{"formula": "HfO3", "sg": "Cmcm", "case": "+1% biaxial strain in the (010) plane", "xc": "TPSS", "remark": "doubtful", "directionally averaged hole effective mass (harmonic mean) [m0]": 3.207}
{"formula": "ordered Sr₀.₂Ca₀.₈Ag", "sg": "P4/mmm", "case": "-1% biaxial strain in the (001) plane", "xc": "DFT (PBEsol)", "theoretical E_gap [eV]": 0.00}
{"formula": "TiCr2S6", "sg": "C2/m", "case": "+0.75% uniaxial strain along [010]", "xc": "DFT-LDA", "remark": "doubtful: the run may have ended in a false, metastable or unconverged electronic or spin state", "magnetization M [Bohr magnetons per atom]": 0.00}
{"formula": "Ti2Ta2CoAl7", "sg": "Imm2", "case": "-0.5% biaxial strain in the (001) plane", "xc": "DFT (PBEsol)", "a [angstrom]": 3.887, "lattice parameter b [angstrom]": 3.893, "unit cell dimension c [angstrom]": 23.83, "density ρ [g cm⁻³]": 6.497, "average nearest-neighbor distance [angstrom]": 2.686, "minimum first-shell distance around Co [angstrom]": 2.580}
{"formula": "Al4 Co3 Cu1", "sg": "Pmmm", "xc": "PBEsol+SOC", "density of states within about 0.2 eV of the Fermi energy [states/eV per atom]": 0.572, "largest local magnetic moment (spin contribution) [Bohr magnetons]": 0.324, "largest magnitude of the atomic orbital moment μL [Bohr magnetons]": 0.017}
{"formula": "As4 Be1 Ge2 Zn1", "sg": "I-42m", "xc": "PET-MAD-S 1.6 (machine-learned potential)", "formation enthalpy [eV/atom]": -0.22}
{"formula": "O9 Pb3 Sn1 Ti2", "sg": "Cm", "xc": "revTPSS", "directionally averaged hole effective mass (harmonic mean) [m0]": 0.617}
{"formula": "Al3 Ba2 Cd4 Mg1", "sg": "P-4m2", "xc": "HSE06 hybrid DFT", "remark": "doubtful: it includes the strain energy of another functional's geometry", "formation enthalpy [eV/atom]": -0.22}
{"formula": "AgF2H", "sg": "R-3m", "xc": "DFT (PBEsol)", "remark": "doubtful", "directionally averaged hole effective mass (harmonic mean) [m0]": 5.105}
{"formula": "As4 Cu2 Sr3 Zn2", "sg": "P-3m1", "case": "+1.2% biaxial strain in the (0001) plane", "xc": "DFT (PBEsol)", "density of states within about 0.4 eV of the Fermi energy [states/eV per atom]": 0.072, "E_strained − E_unstrained [meV atom⁻¹]": 2.792, "mean biaxial stress (tension positive) [GPa]": 1.780}
{"formula": "B1 Co1 Mg1 Pt2", "sg": "P4/mmm", "case": "on the lattice of MgCoNi2B", "xc": "DFT (PBEsol)", "incompressibility [GPa]": 409}
{"formula": "Ir1 Rh1 Si2", "sg": "P2₁/m", "case": "-0.5% biaxial strain in the (010) plane", "xc": "r2SCAN meta-GGA", "average volume per atom [Å³ per atom]": 13.9}
{"formula": "Zr2CoNi", "sg": "Amm2", "xc": "RPA@r²SCAN", "formation enthalpy [eV/atom]": -0.35}
{"formula": "C6 Ge2 Si3 Sn1", "sg": "P1", "xc": "r²SCAN+rVV10+SOC", "formation enthalpy [eV/atom]": 0.49}
{"formula": "CdS (cadmium sulphide)", "sg": "R3m", "case": "at 3 GPa", "xc": "DFT (PBEsol)", "me* [m0]": 0.12, "experimental value": "CdS (wurtzite, P63mc) at ambient pressure: electron mass 0.208 m_e"}
{"formula": "Fe3 Sc1 Ti2", "sg": "P4/mmm", "xc": "SevenNet-l3i5 (machine-learned potential)", "average volume per atom [Å³ per atom]": 13.6}
{"formula": "In2 N3 P3 Sb4", "sg": "P3m1", "xc": "rVV10", "formation enthalpy [eV/atom]": 0.34}
{"formula": "ordered Mg₀.₆Zn₀.₃Hg₀.₁S₀.₂Te₀.₈", "sg": "Cm", "case": "-2% biaxial strain in the (100) plane", "xc": "HSE06 hybrid DFT", "longest Mg bond length in the first coordination shell [angstrom]": 2.783, "lattice strain perpendicular to the (100) planes [%]": 1.408}
{"formula": "CdLa2MnO6", "sg": "R3", "case": "R3 order with 57% unlike pairs", "xc": "AM05", "largest local magnetic moment (spin contribution) [Bohr magnetons]": 2.699}
{"formula": "BaBiF6", "sg": "C2/m", "xc": "r²SCAN+D3(BJ)", "average Ba-site bond length (6 nearest neighbors) [angstrom]": 2.781}
{"formula": "Co2 Ga1 La1", "sg": "P6₃/mmc", "xc": "BEEF-vdW", "average volume per atom [Å³ per atom]": 18.9}
{"formula": "MoSi2-type Au₂Al", "xc": "sX-LDA", "density of states within about 0.2 eV of the Fermi energy [states/eV per atom]": 0.216, "mean Fermi velocity ⟨vF⟩ [10⁵ m/s]": 13.12}
{"formula": "C₂₈H₁₀F₈Se₄", "sg": "P2₁/c", "xc": "rVV10", "formation enthalpy [eV/atom]": -0.25}
{"formula": "La1 O6 Ru2 Sc1", "sg": "R3", "xc": "HSE03", "magnetization M [Bohr magnetons per atom]": 0.20}